Bi3Se4Br (#12) (ε_[010] = +1.6%, uniaxial) was studied in GFN1-xTB (tight binding), where its volume equals 25 Å³/atom.

Within EAM (force field), W2AuAl5 (#123) is found to have a volume of 17 Å³/atom.